First-principles data

1. hydroxylated β-Ga2O3(010), with 5.8 terminal OH and 5.8 bridging OH per nm², Cl atom (in Cl3Zr; bonded to Zr; one of 2 alike) of the adsorbed product of the step O-H* + ZrCl4 → O-ZrCl3* + HCl, coverage 0.73 per nm²: r²SCAN+rVV10 (remark: the product may have lower forms) Cl–Zr bond length 2.42 Å, height above the topmost non-hydrogen atom of the adsorbate-free surface 1.2 Å